Simulation summary

Task: estimate the PET-OMat-S (machine-learned potential) result for Au4Al3 in I4/mmm.
Answer: lowest q = 0 optical phonon frequency ν_opt (minus sign if imaginary) 30.88 cm-1

Q: What does HSE06 give for M-YTaO4 (at 3 GPa)?
A: The lowest q = 0 optical phonon frequency ν_opt (minus sign if imaginary) is 121.0 cm-1.